DFT results

Within PBEsol on r2SCAN geometries, vacancy-mediated tin diffusion in hexagonal tantalum disilicide (TaSi2) (P6_222) (Si-site substitutional–vacancy pair, vacancy also on the Si site) (remark: the same calculation in r2SCAN missed its lab check) is found to have a Q at fixed vacancy concentration of 0.59 eV.
the transition state of the gas-phase oxygen transfer Rh(EtCp) + N2O → RhO(EtCp) + N2 (singlet path) was studied in ωB97X-D3(BJ) (remark: spin-contaminated), where its breaking N–O bond length equals 1.24 angstrom, its N-O Mayer bond order (breaking bond) equals 1.51, its forming Rh–O bond length equals 3.15 angstrom and its Mayer bond order of the forming Rh-O bond equals 0.09.
Aluminum-site magnesium adjacent to aluminum-site magnesium (MgAl–MgAl) in alpha-alumina (R-3c) (charge -1, spin 1/2, about C1 symmetry, nucleus: Al with 6 O at 1.83 to 1.95 Å, 1.95 Å from the atom with the most spin) was studied in DD-PBE0 on HSE06 geometries (remark: the isotropic part lacks core polarization), where its isotropic ²⁷Al HFCC equals -14.2 MHz and its ²⁷Al anisotropic hyperfine constant b (A∥ = a + 2b) equals 1.05 MHz.
Within RPBE, Si diffusion along the coincidence interface of Mo(110) with Ti-terminated TiN(111) (matched at 14:13 surface cells, rotated by 0.8°, TiN strained by 0.2% and -2.7%) (remark: the same calculation in r2SCAN missed its lab check; an idealized interface; may depend on the cell's width) is found to have an activation energy in the easiest direction minus the bulk value of -0.21 eV and a ΔQ + E_seg for the direction of lowest activation energy, with ΔQ = Q_gb − Q_bulk of -0.63 eV.
N on B's site next to a vacancy of B in h-BN (P63/mmc) (at the measured lattice, charge +1, spin 1, about C2v symmetry, nucleus: N with 1 N at 1.39 Å and 2 B at 1.47 to 1.48 Å, 1.39 Å from the atom with the most spin, mean of 2 alike) was studied in HSE06, where its ¹⁴N A-tensor eigenvalue of smallest magnitude equals -2.84 MHz, its ¹⁴N principal hyperfine coupling constant (middle by magnitude) equals -3.30 MHz, its A(¹⁴N) principal value (largest in magnitude) equals 4.92 MHz and its part of the ¹⁴N hyperfine constant a_iso due to core-electron spin polarization equals -2.28 MHz.
tetragonal pentamolybdenum trisilicide (Mo5Si3) (I4/mcm) (structure type W5Si3, tensile axis ∥ [110], other σ_ij = 0) was studied in r2SCAN (remark: past the first instability in r2SCAN), where its true stress at 12.5% elongation equals 26.6 GPa, its true stress at 15% elongation equals 28.0 GPa, its true stress at 17.5% elongation equals 28.3 GPa, its true stress at 20% elongation equals 28.2 GPa and its true stress at 22.5% elongation equals 27.6 GPa.
An O atom (bonded to 1 In and 2 Ga; 2.84 Å from the defect) at interstitial H (charge -1; as a hydroxyl; nearest metals Ga at 2.4 Å, Ga at 2.7 Å, In at 2.8 Å, In at 3.0 Å and Ga at 3.1 Å) in amorphous multicomponent oxide with In, Ga and Zn cations in a mole ratio of 1:4:1 was studied in r2SCAN (remark: not checked against measurements; a learned potential made the glass; metals trap two of the electrons, and in HSE06 such forms are almost never as stable as charge +1; without the cell's charged background, about 0.2 eV higher per unit of positive charge; with the core hole its sign may differ), where its initial-state contribution to the O 1s binding energy shift from the average over O atoms in the defect-free film equals -0.42 eV and its initial-state O 1s core-level shift (CLS) from the same atom's binding energy in the pristine structure equals -0.73 eV.
GaAlAs2 (P-4m2) with Si on 3.12% of the Ga sites (3.4×10²⁰ cm⁻³) (ordered alloy, periodic array of neutral dopants, at the undoped r2SCAN lattice, no spin-orbit coupling) was studied in r2SCAN (remark: not checked against measurements; the sampled k-points may miss some valleys), where its Fermi level position above the CBM (pristine host, same electron density, compensating jellium) equals 0.355 eV.
one Hf atom replacing one Al atom 2.9 Å under the Al-terminated (100) face of NiAl was studied in RPBE on rescaled rev-vdW-DF2 geometries (remark: the same calculation in rev-vdW-DF2 missed its lab check on pure metals), where its E_segr from a like site at 5.7 Å depth to this site (negative if exothermic) equals -0.23 eV.
An interstitial fluorine atom (F_i) in cubic carbon (C) (Fd-3m) (charge state -1, free-carrier scattering neglected, defect concentration 1 × 10²⁰ cm⁻³) was studied in r2SCAN + T-matrix and Boltzmann transport (remark: this method missed its lab check on dopants that give free carriers; rough, as an atom is too loosely held to be harmonic), where its mode-averaged phonon-defect scattering rate at ν = 4 THz equals 0.98 ns⁻¹, its mode-averaged phonon-defect scattering rate at ν = 6 THz equals 0.94 ns⁻¹, its mode-averaged phonon-defect scattering rate at ν = 8 THz equals 2.3 ns⁻¹, its mode-averaged phonon-defect scattering rate at ν = 12 THz equals 13 ns⁻¹, its mode-averaged phonon-defect scattering rate at ν = 16 THz equals 84 ns⁻¹ and its mode-averaged phonon-defect scattering rate at ν = 24 THz equals 110 ns⁻¹.
Within HSE06, germanium-site aluminum (AlGe) in α-quartz germanium dioxide (P3_121) (charge 0, spin 1/2, about C1 symmetry, nucleus: O with 1 Al at 1.72 Å and 1 Ge at 1.72 Å, 2.68 Å from the atom with the most spin) (remark: HSE06, which gave the structure, may spread the hole too far) is found to have a ¹⁷O HFC principal value A_ii (lowest in magnitude) of 5.35 MHz, a principal component of A(¹⁷O) with the second-largest magnitude of 5.43 MHz, a ¹⁷O A-tensor eigenvalue of largest magnitude of -57.0 MHz and a core-polarisation term of the isotropic ¹⁷O HFCC of 17.5 MHz.
The band of the torsion of CH3 bonded to N (mixed with the skeletal bend at Hf bonded to three N and Si; rock of CH3 bonded to N; 4 modes per cell) at the reacting site after the step Si-H* + Hf(NMe2)4 → Si-Hf(NMe2)3* + HNMe2 on 4H-SiC(0001), with one H on each top Si atom (1.0 nm² cell) was studied in rev-vdW-DF2 (remark: the product may have lower forms), where its intensity-weighted band centre (harmonic) equals 342 1/cm.
Molybdenum-site manganese (MnMo) in 2H-molybdenum diselenide was studied in r2SCAN+rVV10 (remark: this charge state isn't settled), where its local magnetic moment on the Mn atom in charge state 0, within its PAW sphere equals 2.51 μB, its local magnetic moment on the Mn atom in charge state -1, within its PAW sphere equals 2.55 μB and its local magnetic moment on the Mn atom in charge state -2, within its PAW sphere equals 2.79 μB.
Within HSE06 on r2SCAN geometries, an O atom (bonded to 2 In and 1 Ga at 1.90 to 2.21 Å) in amorphous indium gallium oxide with an atomic In:Ga ratio of 2:1 (defect-free, melt-quenched sample 3) (remark: such values missed their lab check; a learned potential made the glass) is found to have a C_Q (e²qQ/h) of ¹⁷O of 4.72 MHz.
Within PW6B95-D3(BJ)//ωB97X-D3(BJ), the reactant complex of the gas-phase protolysis WO(OH)3F + H2O → WO(OH)4 + HF (singlet) (remark: not checked against measurements) is found to have an enthalpy relative to the separated reactants at 298 K of -45.1 kJ/mol.
interstitial O near the interface of amorphous Al2O3 on amorphous In3GaZn2O8 (2.7 Å into the amorphous In3GaZn2O8 from interface 1, bonded to 1 In + 1 O + 1 Zn at charge +1, bonded to 2 Ga + 1 In at charge -2) was studied in TASK (remark: one site in one model; the defect moves or rebonds away from this site; not converged with the cell's size; the same calculation in HSE06 missed its lab check), where its effective correlation energy U for defect charge q = -1 equals -0.81 eV.